Calculated properties

At the RPBE//rev-vdW-DF2 level, the reaction Rh(MeCp)* → Rh(cyclo[C(CH2)CHCHCHCH])* + H* on Rh(100) (remark: this method puts whole depositions too far uphill; a ligand is bound by another atom than usual; an adsorbate's ring lies on the surface, and has nearly left its metal) shows an energy of reaction with all species adsorbed separately of -0.38 eV.